Relaxed structures from a DFT study of an extra C atom in amorphous Ta50Si20N30

They can include metastable forms, forms that only their symmetry keeps from distorting, and reference structures, such as a clean host or a free molecule. Many lattices were held, and may come from another functional. Learned potentials proposed many of the starting structures, and made any amorphous part.

A cell of the glass with one added C atom (1 C, 33 N, 22 Si and 55 Ta atoms), relaxed in r2SCAN:
111
Lattice="11.2276 -0.3116 0.0634 -0.3154 11.6392 0.0627 0.0642 0.0625 11.3878" pbc="T T T"
Si 3.506 6.829 0.116
Ta 1.011 1.847 0.228
Ta 8.331 5.69 0.17
Ta 6.328 11.019 0.179
Si 3.447 2.705 0.285
Si 9.046 1.184 0.417
Si 7.636 3.176 0.392
Ta 10.714 7.446 0.719
C 1.346 9.042 0.671
N 0.184 0.129 1.216
Ta 10.216 3.615 1.307
Ta 5.397 8.083 1.278
Ta 4.28 0.448 1.542
N 9.825 5.638 1.536
N 7.15 9.396 1.486
Ta 9.114 10.429 1.538
Ta 5.426 2.999 1.897
N 0.515 2.708 2.065
Si 6.594 5.422 2.071
Ta 2.103 7.811 2.206
Si 1.425 5.23 2.292
Ta 4.017 5.487 2.356
Ta 1.349 10.797 2.353
Ta 7.823 1.792 2.61
Ta 2.489 2.718 2.654
Si 3.932 9.649 2.675
Ta 7.976 7.752 2.788
Ta 10.537 0.853 2.939
N 5.769 1.11 2.937
Ta 6.296 10.754 2.973
N 7.017 3.912 3.073
Si 10.589 8.772 3.08
N 8.627 -0.194 3.226
N 2.963 0.737 3.227
N 9.539 2.737 3.213
Ta 10.731 6.189 3.444
N 4.18 3.596 3.573
Si 5.644 6.952 3.74
Ta 0.127 3.7 3.985
Ta 8.643 4.354 4.295
N 8.762 6.383 4.333
Si 2.083 6.469 4.41
Ta 4.552 1.642 4.619
Ta 1.437 0.863 4.747
Ta 5.767 4.349 4.794
Si 3.058 8.65 4.799
Si 7.013 9.106 4.845
Si 0.905 9.94 4.819
N 10.552 0.613 5.155
Ta 8.536 0.048 5.266
Ta 2.93 4.273 5.341
Ta 9.593 8.145 5.323
Si 7.146 2.207 5.502
N 10.096 3.626 5.716
N 11.064 6.771 5.662
Ta 7.231 6.609 5.931
N 3.053 1.075 6.054
N 4.598 3.22 6.15
Si 4.461 6.227 6.059
Ta 0.336 5.272 6.345
Si 5.603 11.273 6.273
Ta 5.043 8.633 6.617
Ta 2.812 10.636 6.578
Ta 10.701 10.771 6.809
Ta 10.396 1.854 6.979
Ta 8.497 4.064 7.068
N 2.042 4.317 7.13
Ta 0.652 8.325 7.104
N 9.857 8.856 7.223
Si 1.687 1.214 7.318
Ta 7.715 9.623 7.289
N 9.113 0.017 7.385
N 8.835 6.073 7.379
Ta 4.488 1.562 7.461
Ta 5.624 4.146 7.788
N 6.61 7.816 7.756
Ta 7.488 1.385 7.932
N 1.247 6.633 8.09
N 10.615 3.95 8.171
Ta 3.142 5.715 8.414
Si 3.199 8.948 8.363
Si 1.273 10.349 8.683
Ta 1.227 3.335 8.766
Ta 7.409 6.28 8.823
N 5.259 5.827 8.919
Ta 5.08 10.873 8.923
Ta 10.591 5.878 9.074
Si 0.233 0.958 9.218
Ta 10.2 8.785 9.258
N 8.236 9.577 9.287
Si 3.702 3.368 9.395
Si 7.451 3.691 9.488
Ta 5.103 7.819 9.531
Ta 9.1 -0.115 9.565
N 7.011 0.43 9.733
Ta 2.895 0.808 9.726
Ta 9.811 2.829 9.856
N 9.105 7.013 9.99
Ta 1.629 7.828 10.031
Ta 5.6 1.963 10.316
N 5.775 9.407 10.613
N 4.634 -0.013 10.798
N 0.358 3.678 10.815
N 0.36 6.353 10.787
Ta 5.446 5.056 10.936
N 6.62 6.908 10.913
Ta 7.842 8.602 11.013
Ta 0.42 10.637 11.021
Ta 1.893 5.002 11.179
N 9.859 9.204 11.386
Ta 3.383 9.756 11.369

A cell of the glass with one added C atom (1 C, 33 N, 22 Si and 55 Ta atoms), relaxed in r2SCAN:
111
Lattice="11.2276 -0.3116 0.0634 -0.3154 11.6392 0.0627 0.0642 0.0625 11.3878" pbc="T T T"
Ta 8.329 5.666 0.119
Si 3.516 6.838 0.084
Ta 0.995 1.85 0.24
Ta 6.329 11.01 0.183
Si 3.436 2.695 0.276
Si 9.041 1.171 0.413
Si 7.62 3.161 0.387
Ta 10.721 7.441 0.716
C 1.361 9.015 0.699
N 0.183 0.121 1.224
Ta 10.16 3.581 1.335
Ta 5.403 8.082 1.257
Ta 4.274 0.442 1.544
N 9.828 5.608 1.489
N 7.149 9.386 1.479
Ta 9.106 10.429 1.528
Ta 5.42 2.997 1.89
Si 6.634 5.401 2.041
N 0.494 2.714 2.077
Ta 4.064 5.473 2.28
Ta 2.118 7.805 2.252
Ta 1.353 10.794 2.366
Ta 7.8 1.759 2.602
Ta 2.473 2.716 2.637
Si 1.549 5.248 2.557
Si 3.93 9.64 2.657
Ta 7.995 7.759 2.794
Ta 10.526 0.83 2.945
N 5.749 1.106 2.948
Ta 6.286 10.733 2.982
N 7.003 3.888 3.072
Si 10.56 8.772 3.099
N 8.617 -0.204 3.23
N 2.956 0.737 3.233
N 9.507 2.692 3.233
Ta 10.682 6.166 3.347
N 4.156 3.613 3.561
Si 5.665 6.936 3.685
Ta 0.106 3.632 4.02
Ta 8.621 4.324 4.287
N 8.786 6.352 4.332
Ta 4.506 1.683 4.6
Si 1.777 6.699 4.677
Ta 1.421 0.883 4.758
Ta 5.735 4.377 4.778
Si 3.056 8.685 4.847
Si 7.074 9.102 4.84
Si 0.887 9.963 4.82
N 10.537 0.605 5.167
Ta 8.517 0.05 5.271
Ta 2.861 4.369 5.262
Ta 9.638 8.054 5.347
Si 7.064 2.192 5.52
N 0.099 7.012 5.484
N 10.055 3.604 5.722
Ta 7.221 6.618 5.895
Si 4.428 6.295 6
N 3.042 1.099 6.055
N 4.536 3.272 6.124
Si 5.619 11.292 6.273
Ta 0.315 5.177 6.427
Ta 5.074 8.668 6.62
Ta 2.812 10.668 6.603
Ta 10.702 10.764 6.803
Ta 10.399 1.844 6.984
Ta 8.471 4.072 7.049
N 2.043 4.293 7.121
Ta 0.728 8.349 7.107
N 9.913 8.826 7.216
Si 1.682 1.231 7.328
N 8.878 6.09 7.289
Ta 7.76 9.617 7.273
N 9.118 0.012 7.387
Ta 4.502 1.591 7.437
N 6.627 7.822 7.734
Ta 5.619 4.163 7.755
Ta 7.483 1.377 7.935
N 1.26 6.626 8.112
N 10.613 3.939 8.198
Ta 3.121 5.695 8.43
Si 3.216 8.965 8.371
Si 1.279 10.365 8.701
Ta 1.233 3.335 8.796
Ta 7.44 6.294 8.78
N 5.264 5.833 8.882
Ta 5.093 10.881 8.925
Ta 10.604 5.882 9.109
Si 0.231 0.957 9.236
Ta 10.226 8.785 9.255
N 8.257 9.568 9.273
Si 3.715 3.364 9.389
Si 7.448 3.702 9.476
Ta 5.121 7.815 9.508
Ta 9.101 -0.124 9.569
N 7.016 0.426 9.738
Ta 2.894 0.824 9.72
Ta 9.809 2.843 9.874
N 9.116 7.019 9.963
Ta 1.632 7.826 10.017
Ta 5.6 1.961 10.313
N 5.799 9.411 10.581
N 4.629 -0.02 10.794
N 0.38 6.349 10.811
N 0.355 3.696 10.861
Ta 5.459 5.061 10.901
N 6.638 6.905 10.88
Ta 7.857 8.603 10.999
Ta 0.432 10.623 11.044
Ta 1.886 5.022 11.269
N 9.868 9.201 11.385
Ta 3.381 9.743 11.36

A cell of the glass after its guest was taken out (33 N, 22 Si and 55 Ta atoms), relaxed in r2SCAN:
110
Lattice="11.2276 -0.3116 0.0634 -0.3154 11.6392 0.0627 0.0642 0.0625 11.3878" pbc="T T T"
Si 3.458 6.893 0.109
Ta 6.34 11.024 0.183
Ta 0.997 1.771 0.256
Si 3.429 2.673 0.277
Si 9.031 1.108 0.439
Si 7.586 3.095 0.372
Ta 10.562 7.222 0.596
Ta 5.426 8.101 1.236
N 0.238 0.052 1.275
Ta 10.119 3.475 1.302
Ta 4.266 0.437 1.549
N 9.767 5.448 1.493
N 7.148 9.403 1.485
Ta 9.126 10.378 1.58
Ta 5.413 3.011 1.889
Ta 1.847 7.952 1.939
Si 6.62 5.434 2.042
N 0.48 2.687 2.065
Ta 4.056 5.514 2.311
Si 1.554 5.301 2.506
Ta 1.414 10.935 2.537
Ta 7.787 1.77 2.629
Ta 2.467 2.741 2.627
Si 3.878 9.641 2.609
Ta 8.017 7.801 2.823
Ta 10.521 0.813 2.965
N 5.741 1.118 2.956
Si 10.734 8.722 2.99
Ta 6.284 10.735 2.983
N 6.999 3.921 3.064
N 8.61 -0.193 3.248
N 9.503 2.703 3.241
N 3.002 0.834 3.325
Ta 10.665 6.175 3.304
N 4.165 3.64 3.553
Si 5.66 6.995 3.697
Ta 0.103 3.649 3.981
Ta 8.63 4.359 4.275
N 8.807 6.397 4.34
Si 1.816 6.746 4.544
Ta 4.512 1.71 4.623
Si 3.041 8.781 4.735
Ta 1.398 0.985 4.827
Ta 5.75 4.393 4.782
Si 7.15 9.146 4.851
Si 0.811 10.023 4.886
N 10.531 0.634 5.207
Ta 2.862 4.393 5.226
Ta 8.534 0.072 5.291
Ta 9.694 8.104 5.342
N 0.148 7.036 5.428
Si 7.124 2.237 5.5
N 10.083 3.652 5.712
Ta 7.259 6.643 5.892
Si 4.444 6.324 5.965
N 3.047 1.089 6.066
N 4.542 3.282 6.129
Si 5.599 11.35 6.309
Ta 0.361 5.21 6.418
Ta 5.105 8.699 6.568
Ta 2.776 10.644 6.647
Ta 10.704 10.785 6.89
Ta 10.384 1.874 7.015
Ta 8.482 4.087 7.04
N 2.05 4.274 7.101
Ta 0.706 8.354 7.136
N 8.903 6.116 7.316
N 9.917 8.829 7.263
Ta 7.808 9.623 7.284
N 9.098 0.042 7.4
Si 1.675 1.206 7.379
Ta 4.451 1.607 7.477
N 6.63 7.857 7.722
Ta 5.611 4.176 7.762
Ta 7.472 1.424 7.932
N 1.144 6.551 8.066
N 10.601 3.883 8.18
Si 3.227 8.808 8.274
Ta 3.095 5.7 8.37
Ta 1.242 3.294 8.775
Ta 7.412 6.315 8.788
Si 1.426 10.255 8.842
N 5.248 5.854 8.875
Ta 5.067 10.874 8.939
Ta 10.454 5.843 9.032
Si 0.278 0.77 9.273
Ta 10.282 8.871 9.33
N 8.28 9.602 9.305
Si 3.698 3.406 9.416
Ta 9.079 -0.085 9.547
Si 7.446 3.726 9.48
Ta 5.113 7.82 9.54
N 6.984 0.432 9.708
Ta 2.919 0.804 9.754
Ta 9.799 2.789 9.881
N 9.115 7.069 9.964
Ta 1.598 7.735 9.959
Ta 5.591 1.969 10.318
N 5.839 9.429 10.573
N 0.357 6.23 10.681
N 4.643 -0.033 10.831
N 0.372 3.62 10.841
Ta 5.409 5.097 10.922
N 6.64 6.902 10.889
Ta 7.89 8.603 11.008
Ta 1.896 4.985 11.219
Ta 0.622 10.432 11.218
Ta 3.414 9.698 11.38
Ta 8.348 5.67 11.462
N 9.923 9.17 11.457

A cell of the glass with one added C atom (1 C, 33 N, 22 Si and 55 Ta atoms), relaxed in r2SCAN:
111
Lattice="11.1464 -0.1186 0.0235 -0.1181 11.4446 0.0255 0.0248 0.0276 11.6872" pbc="T T T"
Ta 9.235 7.091 0.239
Si -0.093 11.054 0.317
Ta 7.42 1.084 0.424
N 1.639 6.608 0.42
Si 7.197 3.661 0.558
Ta 2.466 0.27 0.703
Si 3.753 4.891 0.768
Ta 4.784 2.413 0.866
N 9.981 5.225 0.981
Ta 6.501 8.034 0.957
Ta 8.678 10.099 0.957
Si 5.125 11.18 0.959
N 2.578 9.349 1.075
Ta 9.726 3.07 1.27
C 7.509 6.359 1.329
Ta 3.47 7.421 1.304
Ta 1.977 3.295 1.735
Si 10.492 8.77 2.056
Ta 5.882 5.288 2.173
Ta 0.429 6.313 2.207
N 5.182 7.48 2.415
N 7.301 9.242 2.365
Si 9.017 0.826 2.555
Ta 0.522 1.139 2.587
Ta 8.807 5.545 2.791
Si 3.912 0.835 2.906
Ta 1.717 9.277 2.864
Ta 7.205 2.787 3.047
N 2.262 11.396 2.96
N 2.222 7.324 3.12
Ta 6.639 11.011 3.079
N 9.177 3.567 3.214
Ta 2.894 5.334 3.347
Si 4.369 3.093 3.449
Si 0.021 3.89 3.405
Si 10.023 7.491 3.968
N 4.787 11.351 4.042
Si 4.993 7.001 4.069
Ta 9.835 10.236 4.121
Ta 7.565 8.333 4.353
Si 6.793 5.352 4.638
N 7.791 10.278 4.824
Ta 2.025 3.033 4.86
N 2.582 9.465 4.875
Ta 1.402 11.346 4.95
Si 10.64 1.445 5.048
Ta 4.619 9.592 5.088
Ta 8.974 3.683 5.27
Ta 0.228 5.738 5.292
Ta 2.808 7.269 5.338
N 2.376 5.128 5.446
Ta 8.101 0.791 5.476
Si 8.726 6.203 5.649
N -0.038 9.979 5.642
Ta 4.831 1.195 5.724
Si 6.565 3.005 5.704
Ta 4.489 4.654 5.699
N 2.699 1.296 5.779
Ta 5.792 7.319 6.417
N 0.957 7.425 6.367
Si 0.027 3.455 6.539
Ta 10.161 8.115 6.507
N 6.273 11.39 6.482
Ta 1.679 9.386 6.811
Ta 7.633 9.789 7.034
Ta 10.294 11.066 7.197
Si 9.189 2.198 7.47
Ta 2.072 4.671 7.535
Ta 7.032 4.851 7.491
Ta 2.319 0.906 7.714
Si 7.974 7.283 7.773
Si 3.669 7.863 7.792
Ta 4.886 10.36 7.756
Ta 9.78 5.186 7.945
N 4.512 1.002 7.977
Ta 6.763 1.312 8.066
N 2.733 10.429 8.126
Ta 4.513 3.083 8.198
Si 4.613 5.694 8.175
N 0.05 9.219 8.212
N 2.378 2.806 8.588
Ta 1.023 7.21 8.58
N 0.435 0.642 8.742
N 6.521 3.313 8.836
N 8.903 10.476 8.785
Ta 0.211 2.779 8.997
Ta 5.717 7.848 9.406
Ta 9.505 8.502 9.399
N 1.751 5.374 9.547
N 10.16 4.249 9.739
Ta 1.213 10.399 9.7
N 5.252 9.937 9.791
Ta 8.347 3.156 9.878
Si 7.805 6.095 9.889
N 7.493 1.097 10.029
N 2.086 8.461 10.037
Ta 7.258 10.397 10.046
Ta 9.837 0.587 10.072
Ta 4.912 0.647 10.238
Ta 5.609 4.544 10.349
N 2.945 0.022 10.399
N 4.515 2.678 10.45
Ta 3.237 6.689 10.399
N 10.805 7.101 10.392
Ta 2.643 3.655 10.473
Ta 3.664 9.472 10.996
Ta 0.292 5.17 11.134
N 8.068 8.797 11.129
N 4.914 7.801 11.379
Si 0.585 2.2 11.574
Ta 0.742 8.446 11.691

A cell of the glass after its guest was taken out (33 N, 22 Si and 55 Ta atoms), relaxed in r2SCAN:
110
Lattice="11.1464 -0.1186 0.0235 -0.1181 11.4446 0.0255 0.0248 0.0276 11.6872" pbc="T T T"
Ta 0.789 8.455 0.033
Ta 9.33 7.156 0.178
Si 11.008 10.965 0.321
Ta 7.425 1.108 0.442
N 1.636 6.621 0.455
Si 7.172 3.735 0.611
Ta 2.417 0.221 0.69
Si 3.695 4.9 0.749
Ta 4.774 2.447 0.851
N 9.846 5.295 0.93
Ta 6.684 7.711 1.031
Ta 8.646 10.045 0.955
Si 5.115 11.226 0.97
N 2.605 9.341 1.087
Ta 9.719 3.173 1.31
Ta 3.508 7.421 1.331
Ta 1.969 3.29 1.732
Si 10.491 8.744 2.07
Ta 0.35 6.253 2.212
N 7.215 9.158 2.274
Ta 5.684 5.12 2.368
N 5.264 7.275 2.407
Si 9.027 0.813 2.524
Ta 0.529 1.161 2.586
Ta 8.438 5.55 2.571
Si 3.952 0.795 2.853
Ta 1.721 9.276 2.871
N 2.274 11.398 2.936
Ta 7.145 2.703 3.114
N 2.143 7.302 3.123
Ta 6.641 10.947 3.07
N 8.98 3.637 3.175
Si 4.325 3.065 3.443
Ta 2.844 5.331 3.363
Si 0.069 3.864 3.467
Si 9.918 7.377 3.91
N 4.807 11.361 4.041
Si 4.967 7.044 4.1
Ta 9.821 10.228 4.101
Ta 7.526 8.299 4.291
Si 6.779 5.413 4.705
N 7.783 10.263 4.789
Ta 2.106 3.023 4.891
N 2.578 9.484 4.869
Ta 1.388 11.357 4.923
Si 10.636 1.469 5.011
Ta 4.618 9.592 5.077
Ta 9.004 3.706 5.222
Ta 0.261 5.711 5.327
Ta 2.803 7.288 5.329
Ta 8.11 0.786 5.449
N 2.387 5.149 5.478
N -0.036 9.975 5.612
Ta 4.868 1.212 5.71
Ta 4.492 4.678 5.696
Si 8.721 6.196 5.7
N 2.738 1.26 5.754
Si 6.595 3.025 5.775
N 0.952 7.447 6.342
N 6.422 -0.038 6.458
Si 0.046 3.438 6.529
Ta 5.79 7.33 6.45
Ta 10.161 8.117 6.47
Ta 1.68 9.402 6.799
Ta 7.637 9.779 6.987
Ta 10.297 11.073 7.169
Si 9.188 2.213 7.454
Ta 2.077 4.672 7.546
Ta 7.047 4.85 7.537
Ta 2.329 0.928 7.685
Si 7.971 7.283 7.812
Si 3.675 7.877 7.817
Ta 4.917 10.369 7.754
N 4.532 1.019 7.957
Ta 9.799 5.178 7.951
Ta 6.778 1.331 8.078
N 2.752 10.457 8.092
Ta 4.531 3.091 8.212
Si 4.619 5.701 8.196
N 0.078 9.239 8.187
N 2.391 2.808 8.596
Ta 1.058 7.234 8.569
N 0.449 0.654 8.717
N 8.903 10.488 8.74
N 6.522 3.327 8.891
Ta 0.213 2.794 8.992
Ta 9.542 8.529 9.345
Ta 5.727 7.86 9.443
N 1.751 5.398 9.558
N 10.171 4.249 9.749
Ta 1.245 10.431 9.688
N 5.282 9.943 9.793
Ta 8.359 3.164 9.894
Ta 9.837 0.598 10.032
N 7.503 1.109 10.047
Si 7.8 6.114 9.977
N 2.126 8.504 10.04
Ta 7.293 10.4 10.03
Ta 4.958 0.642 10.248
N 4.511 2.681 10.443
Ta 5.595 4.572 10.389
Ta 3.252 6.698 10.427
N 10.866 7.18 10.375
N 2.873 11.426 10.437
Ta 2.631 3.673 10.469
Ta 3.713 9.447 11.016
Ta 0.293 5.215 11.138
N 8.118 8.789 11.082
N 5.036 7.844 11.474
Si 0.568 2.21 11.574

A cell of the glass after its guest was taken out (33 N, 22 Si and 55 Ta atoms), relaxed in r2SCAN:
110
Lattice="11.1464 -0.1186 0.0235 -0.1181 11.4446 0.0255 0.0248 0.0276 11.6872" pbc="T T T"
Ta 9.337 7.145 0.115
Si 11.017 10.911 0.312
Ta 7.428 1.11 0.415
N 1.634 6.632 0.477
Si 7.147 3.725 0.595
Ta 2.401 0.152 0.684
Si 3.67 4.897 0.776
Ta 4.784 2.425 0.852
N 9.91 5.275 0.92
Ta 6.667 7.667 0.937
Ta 8.644 10.057 0.909
Si 5.104 11.218 0.916
N 2.534 9.305 1.061
Ta 9.701 3.131 1.275
Ta 3.542 7.408 1.378
Ta 2.019 3.234 1.777
Si 10.423 8.661 2.118
N 7.145 9.24 2.121
Ta 0.312 6.285 2.253
Ta 5.665 5.115 2.37
Ta 8.391 5.515 2.443
Si 9.019 0.838 2.515
N 5.362 7.327 2.471
Ta 0.524 1.133 2.558
Si 3.924 0.816 2.829
Ta 1.676 9.252 2.848
N 2.271 11.372 2.908
Ta 6.57 11.025 3.016
N 8.979 3.618 3.128
N 2.119 7.302 3.124
Ta 7.099 2.723 3.159
Si 4.337 3.075 3.438
Ta 2.803 5.333 3.388
Si 0.16 3.889 3.457
Si 9.757 7.243 4.003
Ta 7.358 8.361 4.009
N 4.768 11.362 4.011
Si 4.963 6.967 4.124
Ta 9.824 10.241 4.087
Si 7.005 5.542 4.726
N 7.781 10.248 4.663
N 2.604 9.458 4.817
Ta 2.144 2.994 4.908
Ta 1.403 11.326 4.868
Si 10.662 1.456 4.977
Ta 4.646 9.577 5.049
Ta 9.111 3.711 5.14
Ta 2.82 7.273 5.346
Ta 8.113 0.801 5.368
Ta 0.306 5.668 5.424
N 2.479 5.101 5.493
Ta 4.913 1.267 5.643
Ta 4.626 4.696 5.649
N -0.023 9.946 5.564
N 2.784 1.203 5.687
Si 6.717 3.079 5.861
Si 8.97 5.948 6.322
N 0.94 7.465 6.301
N 6.418 -0.026 6.398
Ta 5.909 7.336 6.418
Ta 10.158 8.14 6.518
Si 0.087 3.389 6.567
Ta 1.714 9.418 6.752
Ta 7.662 9.841 6.898
Ta 10.318 11.07 7.116
Si 9.19 2.174 7.381
Ta 2.172 4.627 7.536
Ta 2.313 0.979 7.619
Ta 7.015 4.962 7.678
Si 3.743 7.93 7.69
Ta 4.898 10.389 7.724
N 4.524 1.027 7.88
Ta 6.762 1.319 8.051
Si 7.874 7.514 8.09
N 0.125 9.311 8.138
N 2.738 10.512 8.054
Ta 4.52 3.083 8.201
Si 4.577 5.713 8.172
Ta 1.156 7.239 8.484
N 2.386 2.774 8.635
N 8.842 10.614 8.621
N 0.439 0.67 8.695
N 6.496 3.31 8.886
Ta 9.682 5.87 8.886
Ta 0.215 2.776 9.059
N 1.738 5.36 9.506
Ta 5.608 7.814 9.487
Ta 9.671 8.818 9.461
Ta 1.254 10.434 9.636
Ta 8.351 3.116 9.832
N 10.162 4.13 9.836
N 5.255 9.902 9.764
Ta 9.833 0.542 10.034
N 7.507 1.085 10.016
N 2.108 8.477 10.015
Ta 7.267 10.374 9.972
Ta 4.965 0.605 10.19
N 10.842 7.029 10.224
Si 7.531 6.05 10.262
N 4.475 2.618 10.449
Ta 5.52 4.521 10.39
N 2.879 11.421 10.425
Ta 2.631 3.622 10.502
Ta 3.203 6.654 10.457
Ta 3.671 9.441 11.006
N 8.12 8.787 11.074
Ta 0.365 5.252 11.185
N 4.942 7.797 11.474
Si 0.61 2.154 11.608
Ta 0.76 8.452 11.667

A cell of the glass after its guest was taken out (33 N, 22 Si and 55 Ta atoms), relaxed in r2SCAN:
110
Lattice="11.1464 -0.1186 0.0235 -0.1181 11.4446 0.0255 0.0248 0.0276 11.6872" pbc="T T T"
Ta 9.37 7.173 0.146
Si -0.111 11.025 0.252
Ta 7.424 1.114 0.366
N 1.712 6.686 0.494
Si 7.129 3.742 0.57
Ta 2.443 0.148 0.693
Si 3.68 4.894 0.818
Ta 4.781 2.442 0.866
Ta 6.696 7.641 0.938
Ta 8.661 10.055 0.882
Si 5.111 11.237 0.919
Ta 9.703 3.102 0.98
N 9.96 5.332 0.972
N 2.574 9.322 1.082
Ta 3.607 7.429 1.406
Ta 1.878 3.294 1.728
Si 10.485 8.761 2.093
N 7.171 9.243 2.068
Ta 0.385 6.404 2.251
Ta 5.728 5.09 2.384
Si 9.026 0.81 2.46
Ta 0.505 1.04 2.502
Ta 8.508 5.519 2.526
N 5.433 7.349 2.541
Si 3.971 0.79 2.858
Ta 1.737 9.258 2.876
N 2.283 11.407 2.939
Ta 7.239 2.734 3.046
N 9.191 3.569 2.982
Ta 6.609 11.018 2.992
Si 11.053 3.886 3.216
N 2.2 7.301 3.162
Ta 2.808 5.288 3.406
Si 4.291 3.045 3.47
Si 9.71 7.417 3.95
Ta 7.227 8.309 3.957
N 4.808 11.328 4.025
Ta 9.784 10.187 4.127
Si 4.955 6.863 4.155
N 7.728 10.188 4.664
Si 7.026 5.51 4.751
N 2.629 9.46 4.841
Ta 1.545 3.041 4.933
Ta 1.418 11.372 4.899
Si 10.579 1.319 4.97
Ta 9.162 3.608 5.077
Ta 0.193 5.839 5.148
Ta 4.659 9.563 5.056
Ta 8.076 0.753 5.365
Ta 2.826 7.242 5.394
N 2.345 5.049 5.46
N -0.002 9.93 5.57
Ta 4.854 1.256 5.652
N 2.664 1.415 5.684
Si 6.689 3.041 5.734
Ta 4.55 4.634 5.661
N 0.94 7.418 6.33
N 6.409 -0.049 6.399
Ta 5.913 7.296 6.437
Si 9.163 5.734 6.514
Ta 10.176 8.107 6.536
Ta 1.724 9.41 6.757
Ta 7.662 9.765 6.893
Si 10.819 3.921 6.973
Ta 10.341 11.052 7.131
Si 9.234 2.138 7.38
Ta 2.102 4.682 7.516
Ta 2.327 0.968 7.623
Ta 7.028 4.845 7.582
Si 3.752 7.917 7.738
Ta 4.911 10.397 7.723
N 4.517 1.044 7.88
Ta 6.763 1.371 8.001
Si 7.931 7.375 8.046
N 0.124 9.29 8.142
N 2.751 10.498 8.062
Ta 4.482 3.11 8.174
Si 4.631 5.716 8.168
Ta 1.186 7.274 8.537
N 2.358 2.828 8.567
N 8.854 10.547 8.605
N 0.46 0.673 8.692
N 6.45 3.311 8.895
Ta 9.739 5.724 9.016
Ta 0.201 2.774 9.065
Ta 9.661 8.748 9.446
N 1.785 5.419 9.534
Ta 5.665 7.861 9.478
Ta 1.275 10.433 9.634
N 5.274 9.937 9.768
Ta 8.296 3.087 9.891
Ta 9.833 0.536 10.004
N 7.512 1.065 9.956
N 2.145 8.496 10.03
Ta 7.288 10.384 9.951
Ta 4.958 0.632 10.192
N 10.131 3.993 10.238
Si 7.552 6.028 10.263
N 10.873 7.013 10.261
Ta 5.501 4.538 10.396
N 2.892 11.434 10.416
N 4.457 2.625 10.461
Ta 2.645 3.671 10.471
Ta 3.257 6.691 10.481
N 8.111 8.78 11.042
Ta 3.706 9.458 11.025
Ta 0.43 5.263 11.236
N 4.998 7.814 11.479
Si 0.685 2.048 11.559
Ta 0.796 8.481 11.672

A cell of the glass with one added C atom (1 C, 33 N, 22 Si and 55 Ta atoms), relaxed in r2SCAN:
111
Lattice="11.1464 -0.1186 0.0235 -0.1181 11.4446 0.0255 0.0248 0.0276 11.6872" pbc="T T T"
Ta 9.203 7.101 0.167
Ta 7.437 1.137 0.32
Si -0.109 11.018 0.253
N 1.668 6.691 0.441
Si 7.135 3.675 0.497
Ta 2.442 0.223 0.683
Ta 4.776 2.418 0.846
Si 3.74 4.904 0.812
Ta 8.643 10.101 0.819
Ta 9.744 3.074 0.933
Ta 6.517 8.031 0.854
Si 5.156 11.21 0.874
N 10.027 5.289 0.953
N 2.522 9.352 1.067
N 7.54 6.451 1.384
Ta 3.504 7.43 1.39
Ta 1.915 3.322 1.716
Si 10.427 8.77 2.059
Ta 5.881 5.222 2.214
Ta 0.42 6.426 2.205
N 7.217 9.37 2.155
Si 9.051 0.832 2.379
Ta 0.513 1.085 2.494
N 5.331 7.455 2.501
Ta 8.783 5.536 2.691
Si 3.949 0.841 2.846
N 2.393 -0.009 2.905
Ta 1.685 9.309 2.859
Ta 7.273 2.845 2.991
N 9.275 3.54 2.974
Ta 6.606 11.137 3.005
Si 11.097 3.895 3.207
N 2.206 7.359 3.173
Si 4.311 3.109 3.41
Ta 2.821 5.317 3.394
Si 9.78 7.502 4
Ta 7.288 8.44 4.027
N 4.79 11.372 3.998
Si 4.989 6.887 4.109
Ta 9.845 10.25 4.104
Si 7.042 5.53 4.723
N 7.794 10.276 4.658
N 2.64 9.489 4.82
Ta 1.559 3.069 4.932
Ta 1.439 11.394 4.907
Si 10.602 1.347 4.98
Ta 4.675 9.609 5.044
Ta 9.164 3.611 5.085
Ta 0.211 5.866 5.136
Ta 8.091 0.796 5.382
Ta 2.853 7.273 5.374
N 2.37 5.085 5.455
Ta 4.848 1.282 5.632
Ta 4.565 4.641 5.596
N 0.008 9.95 5.575
N 2.672 1.453 5.697
Si 6.693 3.05 5.673
N 0.969 7.429 6.329
N 6.392 -0.048 6.357
Ta 5.917 7.319 6.412
Si 9.213 5.734 6.518
Ta 10.196 8.116 6.541
Ta 1.735 9.416 6.748
Ta 7.656 9.791 6.89
Si 10.852 3.925 6.957
Ta 10.34 11.065 7.125
Si 9.255 2.159 7.389
Ta 2.115 4.703 7.502
Ta 7.043 4.861 7.509
Ta 2.335 0.957 7.629
Ta 4.898 10.403 7.705
Si 3.755 7.887 7.763
N 4.518 1.048 7.872
Ta 6.76 1.361 7.967
Si 7.99 7.366 7.965
Ta 4.482 3.129 8.124
N 0.105 9.289 8.139
N 2.752 10.481 8.07
Si 4.67 5.729 8.155
N 2.364 2.841 8.547
Ta 1.17 7.293 8.53
N 8.811 10.573 8.578
N 0.453 0.678 8.681
N 6.464 3.292 8.811
Ta 9.82 5.697 9.011
Ta 0.226 2.776 9.063
N 1.737 5.419 9.51
Ta 5.749 7.89 9.466
Ta 9.588 8.818 9.511
Ta 1.234 10.412 9.622
N 5.205 9.944 9.736
Ta 8.303 3.085 9.835
N 7.556 1.097 9.921
Ta 7.212 10.441 9.934
Ta 9.83 0.509 9.992
N 2.112 8.481 10.03
Si 7.573 5.987 10.051
Ta 4.895 0.645 10.161
N 10.137 3.972 10.242
Ta 5.54 4.516 10.321
N 10.781 7.037 10.295
N 2.964 0.007 10.373
N 4.485 2.626 10.434
Ta 2.685 3.669 10.447
Ta 3.242 6.701 10.459
C 7.942 8.671 10.943
Ta 3.655 9.482 11.024
Ta 0.504 5.135 11.273
N 4.878 7.793 11.409
Si 0.716 2.075 11.55
Ta 0.692 8.476 11.632
